Relaxed structures from a DFT study of Co substituting for Ti at the (101) twin boundary in C54 TiSi2

They can include metastable forms and reference structures, such as a clean host or a free molecule. Learned potentials proposed many of the starting structures, and made any amorphous part.

A periodic cell (CoSi112Ti55), relaxed in r2SCAN with the first 20 atoms held:
168
Lattice="8.228 4.885 0 -8.228 4.885 0 0 0 28.9399" pbc="T T T"
Si 2.457 2.661 0
Ti -3.067 2.868 0
Si -0.41 2.869 0
Si -6.571 5.103 0
Si 1.657 5.103 0
Si -3.704 5.312 0
Ti -1.047 5.31 0
Si 4.524 5.312 0
Ti 7.181 5.31 0
Si 2.457 7.546 0
Ti -3.067 7.753 0
Si -0.41 7.754 0
Ti 1.037 1.695 1.979
Ti -5.151 4.137 1.979
Ti 3.077 4.137 1.979
Ti 1.037 6.58 1.979
Ti 1.037 1.695 26.961
Ti -5.151 4.137 26.961
Ti 3.077 4.137 26.961
Ti 1.037 6.58 26.961
Si 0.289 4.135 2.042
Si -4.403 6.577 2.043
Si 3.826 6.577 2.043
Si 0.288 9.02 2.043
Si -1.758 1.706 2.072
Si -2.356 4.148 2.072
Si 5.872 4.148 2.072
Si -1.758 6.591 2.071
Si -0.303 0.54 4.139
Si -3.809 2.983 4.138
Ti -1.033 2.98 4.14
Si 1.758 2.954 4.102
Si 4.417 2.983 4.138
Si -5.872 5.396 4.103
Ti -3.082 5.423 4.141
Si -0.304 5.425 4.138
Si 2.356 5.396 4.102
Ti 5.147 5.423 4.141
Si 1.757 7.838 4.104
Ti -1.032 7.865 4.14
Si -2.363 1.821 6.22
Si 0.31 1.803 6.213
Si -4.425 4.245 6.211
Ti 1.03 4.243 6.191
Si 3.803 4.245 6.21
Si -1.751 4.263 6.221
Si 6.479 4.262 6.22
Ti -5.145 6.686 6.19
Si -2.365 6.706 6.22
Si 0.307 6.688 6.21
Ti 3.083 6.687 6.189
Ti 1.029 9.13 6.192
Ti -1.031 0.645 8.314
Ti -3.088 3.087 8.31
Si -0.31 3.086 8.29
Si 2.361 3.079 8.279
Ti 5.145 3.09 8.313
Si -6.474 5.515 8.289
Si -3.804 5.527 8.282
Ti -1.028 5.533 8.311
Si 1.747 5.515 8.279
Si 4.423 5.528 8.285
Si -0.307 7.974 8.286
Si 2.358 7.959 8.285
Si 3.814 6.795 10.347
Si -1.766 1.937 10.394
Ti 1.05 1.913 10.387
Si 0.304 4.348 10.358
Ti 3.083 4.348 10.369
Ti -5.145 4.362 10.371
Si -2.362 4.379 10.39
Si 5.876 4.38 10.399
Si -4.422 6.787 10.358
Si -1.756 6.82 10.392
Ti 1.022 6.793 10.354
Si 0.301 9.241 10.362
Si -0.27 0.771 12.447
Si 1.725 3.232 12.411
Si 4.407 3.197 12.424
Si 2.349 5.644 12.422
Si -0.308 5.653 12.446
Si 1.774 8.092 12.406
Si -3.856 3.207 12.455
Ti -1.052 3.206 12.502
Ti -3.081 5.644 12.502
Ti 5.114 5.619 12.52
Si -5.873 5.669 12.475
Ti -1.04 8.098 12.514
Si 0.442 2.041 14.469
Co 3.091 2.109 14.468
Si -2.473 2.243 14.47
Si 3.652 4.437 14.471
Ti -7.191 4.482 14.47
Si -4.531 4.549 14.47
Ti 1.018 4.496 14.469
Si -1.691 4.674 14.47
Si 6.564 4.691 14.47
Si 0.409 6.919 14.47
Ti 3.055 6.94 14.47
Si -2.479 7.123 14.47
Ti -1.052 3.206 16.438
Ti -3.08 5.644 16.437
Ti 5.114 5.619 16.421
Ti -1.039 8.097 16.426
Si -0.27 0.77 16.493
Si -3.855 3.206 16.484
Si 1.725 3.232 16.529
Si 4.407 3.196 16.516
Si 2.35 5.645 16.518
Si -5.872 5.67 16.465
Si -0.309 5.652 16.492
Si 1.773 8.092 16.533
Si -1.766 1.936 18.545
Si -2.362 4.378 18.55
Si 5.875 4.379 18.54
Si -1.756 6.819 18.547
Ti 1.05 1.913 18.553
Si 0.305 4.348 18.581
Ti 3.083 4.348 18.57
Ti -5.146 4.363 18.569
Si -4.422 6.788 18.582
Ti 1.022 6.794 18.585
Si 3.814 6.795 18.593
Si 0.301 9.241 18.578
Ti -1.031 0.645 20.626
Ti -3.088 3.087 20.63
Si -0.309 3.086 20.649
Ti 5.146 3.09 20.627
Ti -1.028 5.533 20.628
Si 2.361 3.08 20.661
Si -6.474 5.516 20.651
Si -3.804 5.527 20.658
Si 1.746 5.515 20.661
Si 4.423 5.528 20.654
Si -0.307 7.973 20.653
Si 2.359 7.959 20.655
Si -2.364 1.821 22.719
Si 0.31 1.803 22.727
Si -4.425 4.246 22.73
Ti 1.03 4.243 22.748
Si 3.803 4.245 22.729
Si -1.75 4.262 22.719
Si 6.48 4.261 22.72
Ti -5.146 6.686 22.75
Si -2.365 6.706 22.72
Si 0.307 6.689 22.729
Ti 1.03 9.131 22.748
Ti 3.083 6.687 22.751
Si -0.304 0.54 24.801
Si -3.809 2.982 24.802
Ti -1.033 2.98 24.799
Si 1.758 2.954 24.838
Si 4.418 2.983 24.802
Si -5.871 5.396 24.837
Ti -3.082 5.423 24.8
Si -0.304 5.425 24.802
Si 2.356 5.396 24.838
Ti 5.147 5.423 24.799
Si 1.757 7.838 24.837
Ti -1.032 7.865 24.8
Si -1.757 1.706 26.868
Si -2.357 4.148 26.867
Si 0.289 4.135 26.898
Si 5.872 4.148 26.868
Si -4.403 6.578 26.898
Si -1.757 6.591 26.868
Si 3.826 6.577 26.898
Si 0.289 9.02 26.897

A periodic cell (CoSi112Ti55), relaxed in r2SCAN with the first 20 atoms held:
168
Lattice="8.228 4.885 0 -8.228 4.885 0 0 0 28.9399" pbc="T T T"
Si 2.457 2.661 0
Ti -3.067 2.868 0
Si -0.41 2.869 0
Si -6.571 5.103 0
Si 1.657 5.103 0
Si -3.704 5.312 0
Ti -1.047 5.31 0
Si 4.524 5.312 0
Ti 7.181 5.31 0
Si 2.457 7.546 0
Ti -3.067 7.753 0
Si -0.41 7.754 0
Ti 1.037 1.695 1.979
Ti -5.151 4.137 1.979
Ti 3.077 4.137 1.979
Ti 1.037 6.58 1.979
Ti 1.037 1.695 26.961
Ti -5.151 4.137 26.961
Ti 3.077 4.137 26.961
Ti 1.037 6.58 26.961
Si 0.291 4.135 2.039
Si -4.403 6.576 2.04
Si 3.825 6.576 2.04
Si 0.29 9.02 2.04
Si -1.758 1.704 2.069
Si -2.354 4.146 2.069
Si 5.874 4.147 2.069
Si -1.757 6.589 2.069
Si -0.303 0.537 4.133
Si -3.806 2.98 4.13
Ti -1.027 2.977 4.133
Si 1.763 2.95 4.097
Si 4.424 2.98 4.133
Si -5.869 5.392 4.098
Ti -3.079 5.42 4.136
Si -0.303 5.422 4.132
Si 2.358 5.393 4.098
Ti 5.147 5.42 4.135
Si 1.761 7.835 4.097
Ti -1.027 7.862 4.133
Si -2.358 1.814 6.21
Si 0.315 1.798 6.204
Si -4.416 4.24 6.2
Ti 1.033 4.236 6.179
Si 3.808 4.24 6.204
Si -1.746 4.259 6.212
Si 6.484 4.262 6.209
Ti -5.138 6.68 6.182
Si -2.355 6.701 6.213
Si 0.319 6.682 6.198
Ti 3.094 6.682 6.178
Ti 1.037 9.125 6.18
Ti -1.021 0.64 8.299
Ti -3.08 3.08 8.298
Si -0.299 3.081 8.276
Si 2.369 3.066 8.271
Ti 5.161 3.087 8.313
Si -6.463 5.511 8.268
Si -3.799 5.526 8.273
Ti -1.017 5.526 8.3
Si 1.758 5.501 8.256
Si 4.433 5.521 8.275
Si 2.373 7.948 8.265
Si -0.311 7.965 8.268
Ti -5.136 4.348 10.344
Ti 3.089 4.35 10.348
Si -4.38 6.79 10.348
Ti 1.046 6.777 10.321
Si 3.809 6.788 10.344
Si 0.32 9.214 10.325
Si -1.755 1.922 10.388
Ti 1.016 1.883 10.351
Si 0.297 4.341 10.358
Si -2.342 4.376 10.377
Si 5.886 4.375 10.384
Si -1.754 6.828 10.383
Co -0.943 8.134 12.167
Si -0.308 0.693 12.444
Si -3.829 3.199 12.434
Si 1.764 3.19 12.403
Si 4.352 3.203 12.446
Si -5.91 5.619 12.399
Si 2.316 5.633 12.396
Si -0.33 5.745 12.421
Si 1.736 8.068 12.387
Ti -1.043 3.207 12.492
Ti -3.1 5.645 12.467
Ti 5.139 5.631 12.507
Si 6.643 4.49 14.331
Si 0.414 2.036 14.447
Ti 1.008 4.519 14.447
Si -1.668 4.715 14.438
Si -2.409 7.113 14.439
Ti 3.071 2.021 14.461
Si -2.455 2.225 14.455
Ti -7.18 4.474 14.457
Si -4.523 4.466 14.471
Si 3.692 4.474 14.478
Ti 3.052 6.911 14.456
Si 0.346 6.955 14.505
Ti -1.053 3.21 16.409
Ti 5.143 5.632 16.432
Si -0.316 0.756 16.478
Si -3.828 3.191 16.499
Si 1.734 3.203 16.512
Si 4.387 3.198 16.503
Ti -3.096 5.64 16.463
Si 2.333 5.647 16.524
Si -5.88 5.653 16.542
Si -0.311 5.656 16.538
Ti -1.079 8.088 16.457
Si 1.758 8.1 16.543
Si -1.763 1.94 18.546
Ti 1.015 1.919 18.585
Ti -5.152 4.36 18.591
Si -2.37 4.382 18.561
Si 0.298 4.358 18.591
Ti 3.07 4.361 18.585
Si 5.852 4.388 18.562
Si -4.432 6.804 18.593
Si -1.776 6.828 18.574
Ti 1.025 6.802 18.602
Si 3.805 6.797 18.588
Si 0.292 9.245 18.592
Ti -1.041 0.654 20.64
Ti -3.091 3.09 20.641
Ti 5.134 3.094 20.647
Ti -1.038 5.534 20.644
Si -0.32 3.09 20.663
Si 2.355 3.077 20.668
Si -6.489 5.521 20.668
Si -3.814 5.532 20.664
Si 1.742 5.519 20.673
Si 4.414 5.535 20.661
Si -0.317 7.979 20.664
Si 2.354 7.963 20.67
Si -2.37 1.823 22.73
Si 0.304 1.807 22.735
Si -4.429 4.251 22.737
Si -1.757 4.265 22.73
Si 3.798 4.25 22.737
Si 6.473 4.267 22.73
Si -2.369 6.708 22.73
Si 0.304 6.692 22.736
Ti 1.024 4.247 22.759
Ti -5.15 6.692 22.758
Ti 3.079 6.691 22.76
Ti 1.024 9.133 22.76
Si -0.308 0.543 24.807
Si -3.812 2.985 24.808
Ti -1.034 2.982 24.806
Si 1.756 2.955 24.842
Si 4.415 2.984 24.807
Si -5.876 5.398 24.842
Ti -3.086 5.424 24.807
Si -0.308 5.428 24.806
Si 2.351 5.398 24.843
Ti 5.141 5.424 24.807
Si 1.755 7.84 24.842
Ti -1.034 7.868 24.806
Si -1.758 1.706 26.871
Si -2.357 4.149 26.871
Si 0.288 4.136 26.9
Si 5.871 4.148 26.87
Si -4.404 6.578 26.9
Si -1.758 6.591 26.871
Si 3.824 6.578 26.9
Si 0.289 9.021 26.9

A slab (CoSi112Ti55), relaxed in r2SCAN with the first 20 atoms held:
168
Lattice="8.228 4.885 0 -8.228 4.885 0 0 0 39.89" pbc="T T F"
Ti 1.039 1.684 16.907
Ti -5.15 4.126 16.907
Ti 3.078 4.126 16.907
Ti 1.039 6.569 16.907
Si 2.454 2.659 18.899
Ti -3.07 2.854 18.903
Si -0.406 2.855 18.904
Si -6.565 5.101 18.899
Si 1.663 5.101 18.899
Si -3.705 5.297 18.904
Ti -1.041 5.296 18.903
Si 4.523 5.297 18.904
Ti 7.187 5.296 18.903
Si 2.454 7.544 18.899
Ti -3.07 7.739 18.903
Si -0.406 7.74 18.904
Ti 1.041 1.681 20.889
Ti -5.151 4.123 20.889
Ti 3.077 4.123 20.889
Ti 1.041 6.566 20.889
Si 1.397 3.646 6.395
Si 1.653 8.111 6.396
Si -0.459 0.752 6.512
Ti -1.14 3.167 6.488
Si 4.694 3.162 6.479
Si -3.808 3.411 6.523
Ti 5.15 5.676 6.503
Si 2.59 5.832 6.461
Ti -0.992 8.063 6.482
Si -0.677 5.604 6.628
Si -5.342 6.502 6.569
Co -3.058 5.713 6.946
Ti 1.025 1.922 8.457
Ti 3.082 4.301 8.463
Ti -5.18 4.386 8.463
Si 5.877 4.352 8.541
Ti 1.018 6.763 8.488
Si 3.821 6.823 8.517
Si 0.341 9.232 8.481
Si -1.802 1.902 8.553
Si -2.336 4.343 8.582
Si 0.242 4.33 8.576
Si -1.747 6.844 8.6
Si -4.321 6.776 8.721
Ti -1.033 0.625 10.615
Ti -3.09 3.058 10.639
Si -0.308 3.061 10.648
Si 2.354 3.093 10.614
Ti 5.154 3.074 10.635
Si -6.489 5.541 10.597
Ti -1.033 5.514 10.633
Si 1.758 5.536 10.604
Si 4.396 5.507 10.623
Si -0.277 7.963 10.623
Si 2.367 7.985 10.591
Si -3.8 5.486 10.691
Si -2.37 1.793 12.704
Si 0.312 1.793 12.703
Si -4.439 4.23 12.725
Si -1.756 4.239 12.704
Ti 1.03 4.236 12.697
Si 3.807 4.237 12.702
Si 6.489 4.246 12.702
Ti -5.152 6.68 12.704
Si -2.357 6.691 12.71
Si 0.309 6.683 12.697
Ti 3.082 6.68 12.692
Ti 1.031 9.126 12.698
Si -0.304 0.522 14.768
Si 1.758 2.948 14.79
Si -3.806 2.961 14.772
Ti -1.03 2.963 14.771
Si 4.42 2.965 14.767
Si -5.875 5.389 14.795
Ti -3.085 5.404 14.775
Si -0.304 5.408 14.767
Si 2.356 5.39 14.787
Ti 5.147 5.403 14.775
Ti -1.029 7.849 14.772
Si 1.758 7.831 14.79
Si -1.757 1.689 16.836
Si -2.355 4.133 16.836
Si 5.875 4.133 16.837
Si -1.758 6.576 16.836
Si 0.292 4.124 16.862
Si -4.403 6.566 16.863
Si 3.824 6.565 16.865
Si 0.291 9.008 16.863
Si 0.292 4.121 20.943
Si -4.402 6.563 20.943
Si 3.826 6.563 20.944
Si 0.292 9.006 20.943
Si -1.756 1.689 20.973
Si -2.353 4.131 20.973
Si 5.874 4.131 20.973
Si -1.757 6.574 20.972
Si -0.305 0.521 23.038
Si 1.762 2.936 23.003
Si -3.805 2.965 23.038
Ti -1.029 2.962 23.039
Si 4.423 2.964 23.038
Si -5.872 5.379 23.004
Ti -3.08 5.405 23.039
Si -0.305 5.406 23.037
Si 2.357 5.378 23.004
Ti 5.146 5.404 23.038
Ti -1.028 7.846 23.038
Si 1.763 7.821 23.003
Si -2.36 1.798 25.114
Si 0.314 1.781 25.108
Si -4.418 4.226 25.109
Si -1.748 4.242 25.119
Ti 1.033 4.22 25.085
Si 3.806 4.224 25.108
Si 6.476 4.242 25.112
Ti -5.14 6.665 25.086
Si -2.361 6.684 25.119
Si 0.315 6.663 25.103
Ti 3.089 6.665 25.085
Ti 1.032 9.106 25.084
Ti -1.03 0.62 27.202
Ti -3.085 3.065 27.2
Si -0.308 3.062 27.18
Si 2.375 3.051 27.174
Ti 5.149 3.067 27.21
Si -6.47 5.494 27.167
Si -3.802 5.51 27.191
Ti -1.025 5.511 27.211
Si 1.752 5.486 27.17
Si 4.43 5.503 27.182
Si -0.32 7.943 27.162
Si 2.365 7.932 27.168
Ti -5.144 4.328 29.244
Ti 1.034 6.758 29.24
Si 3.806 6.76 29.235
Si 0.304 9.186 29.203
Si -1.758 1.917 29.283
Ti 1.04 1.88 29.25
Si 0.299 4.318 29.257
Ti 3.084 4.321 29.257
Si -2.354 4.354 29.28
Si 5.855 4.368 29.309
Si -4.391 6.775 29.272
Si -1.736 6.819 29.321
Si -0.195 0.711 31.192
Si -3.878 3.163 31.291
Si 1.774 3.151 31.341
Si -5.862 5.605 31.322
Si -0.3 5.623 31.335
Si 2.322 5.594 31.314
Si 1.741 8.036 31.314
Ti -1.037 3.139 31.425
Si 4.461 3.16 31.403
Ti -3.077 5.573 31.386
Ti 5.129 5.641 31.423
Ti -1.046 8.093 31.5
Si 3.645 4.462 33.318
Si 6.904 5.408 33.299
Ti 3.06 1.996 33.401
Si -2.735 2.552 33.439
Ti -7.157 4.461 33.359
Si -4.59 4.462 33.369
Ti 1.067 4.472 33.387
Si -1.492 4.676 33.446
Si 0.342 6.91 33.394
Ti 2.981 6.895 33.378
Si 0.531 2.074 33.505
Si -2.577 6.85 33.533

A slab (CoSi112Ti55), relaxed in r2SCAN with the first 20 atoms held:
168
Lattice="8.228 4.885 0 -8.228 4.885 0 0 0 39.89" pbc="T T F"
Ti 1.039 1.684 16.907
Ti -5.15 4.126 16.907
Ti 3.078 4.126 16.907
Ti 1.039 6.569 16.907
Si 2.454 2.659 18.899
Ti -3.07 2.854 18.903
Si -0.406 2.855 18.904
Si -6.565 5.101 18.899
Si 1.663 5.101 18.899
Si -3.705 5.297 18.904
Ti -1.041 5.296 18.903
Si 4.523 5.297 18.904
Ti 7.187 5.296 18.903
Si 2.454 7.544 18.899
Ti -3.07 7.739 18.903
Si -0.406 7.74 18.904
Ti 1.041 1.681 20.889
Ti -5.151 4.123 20.889
Ti 3.077 4.123 20.889
Ti 1.041 6.566 20.889
Si 1.536 3.135 6.354
Si -3.587 3.257 6.38
Si -5.61 5.848 6.443
Si 1.377 8.61 6.446
Si -0.476 0.76 6.52
Ti -1.056 3.179 6.485
Si 4.449 3.208 6.492
Ti 5.183 5.644 6.527
Ti -3.05 5.656 6.498
Ti -1.137 8.078 6.506
Si -0.471 5.646 6.57
Si 2.788 6.589 6.588
Ti 3.065 4.386 8.393
Ti 1.034 1.866 8.507
Ti -5.154 4.316 8.468
Si -2.344 4.334 8.542
Si 0.346 4.338 8.482
Si -4.417 6.802 8.55
Ti 1.013 6.819 8.471
Si -1.75 1.903 8.562
Si 5.852 4.333 8.569
Si -1.794 6.777 8.57
Si 0.235 9.227 8.594
Si 3.916 6.774 8.693
Ti -1.031 0.626 10.637
Ti -3.078 3.064 10.629
Si -0.279 3.074 10.615
Si 2.376 3.107 10.574
Ti 5.145 3.057 10.64
Si -6.47 5.529 10.617
Si -3.818 5.501 10.629
Ti -1.031 5.504 10.622
Si 1.74 5.543 10.587
Si 2.354 7.977 10.613
Si 4.414 5.484 10.684
Si -0.31 7.943 10.651
Si -2.358 1.797 12.707
Si 0.309 1.797 12.692
Si -4.424 4.235 12.703
Si -1.74 4.24 12.701
Ti 1.035 4.238 12.694
Si 3.793 4.23 12.72
Si 6.478 4.235 12.706
Ti -5.142 6.682 12.692
Si -2.364 6.675 12.705
Si 0.315 6.675 12.7
Ti 3.081 6.676 12.7
Ti 1.028 9.121 12.704
Si -0.3 0.523 14.766
Si 1.759 2.945 14.787
Si -3.807 2.963 14.767
Ti -1.028 2.962 14.773
Si 4.422 2.96 14.772
Si -5.871 5.389 14.787
Ti -3.081 5.401 14.774
Si -0.304 5.405 14.766
Si 2.353 5.389 14.793
Ti 5.146 5.403 14.774
Ti -1.028 7.846 14.773
Si 1.761 7.83 14.791
Si -1.756 1.69 16.836
Si -2.354 4.132 16.837
Si 5.875 4.133 16.837
Si -1.757 6.574 16.836
Si 0.292 4.123 16.863
Si -4.404 6.565 16.864
Si 3.824 6.565 16.862
Si 0.292 9.009 16.862
Si 0.292 4.122 20.943
Si -4.401 6.564 20.944
Si 3.827 6.564 20.943
Si 0.291 9.007 20.944
Si -1.755 1.692 20.973
Si -2.354 4.134 20.972
Si 5.874 4.134 20.973
Si -1.756 6.577 20.972
Si -0.302 0.529 23.038
Si 1.762 2.942 23.004
Si -3.805 2.969 23.036
Ti -1.029 2.968 23.038
Si 4.423 2.971 23.037
Si -5.869 5.385 23.003
Ti -3.079 5.41 23.037
Si -0.303 5.413 23.036
Si 2.359 5.384 23.002
Ti 5.15 5.412 23.04
Si 1.761 7.827 23.005
Ti -1.029 7.855 23.038
Si -2.361 1.812 25.119
Si 0.312 1.795 25.107
Si -4.423 4.233 25.103
Ti 1.032 4.236 25.086
Si 3.808 4.236 25.108
Si -1.744 4.254 25.116
Si 6.483 4.254 25.116
Ti -5.139 6.676 25.083
Si -2.358 6.696 25.109
Si 0.313 6.679 25.106
Ti 3.085 6.675 25.083
Ti 1.034 9.12 25.087
Ti -1.025 0.638 27.207
Ti -3.079 3.082 27.211
Si -0.304 3.083 27.186
Si 2.361 3.075 27.163
Ti 5.155 3.081 27.199
Si -6.469 5.507 27.171
Si -3.786 5.515 27.156
Ti -1.027 5.527 27.205
Si 1.742 5.515 27.172
Si 4.423 5.522 27.181
Si 2.374 7.947 27.17
Si -0.307 7.962 27.179
Ti 1.038 1.907 29.247
Ti -5.137 4.336 29.241
Ti 3.075 4.352 29.245
Si -4.424 6.764 29.195
Si 0.311 9.223 29.238
Si -1.753 1.938 29.29
Si -2.365 4.387 29.304
Si 0.281 4.355 29.262
Si 5.877 4.38 29.282
Si -1.735 6.828 29.299
Ti 1.038 6.788 29.265
Si 3.834 6.785 29.263
Si 4.324 3.175 31.165
Si -0.238 0.729 31.306
Si 1.749 3.239 31.283
Si -5.89 5.625 31.3
Si 2.353 5.632 31.342
Si 1.804 8.068 31.33
Si -3.82 3.223 31.366
Ti -1.017 3.163 31.405
Si -0.335 5.631 31.404
Ti 5.15 5.588 31.431
Ti -3.044 5.672 31.43
Ti -1.022 8.093 31.437
Co 3.058 2.108 32.939
Si 0.679 2.002 33.259
Si -2.884 7.785 33.318
Si -2.589 2.241 33.429
Ti -7.087 4.449 33.396
Si 3.537 4.442 33.407
Ti 0.997 4.46 33.403
Si -4.425 4.695 33.362
Si 0.464 6.918 33.374
Ti 3.081 6.958 33.382
Si -1.647 4.519 33.492
Si 6.835 4.941 33.489
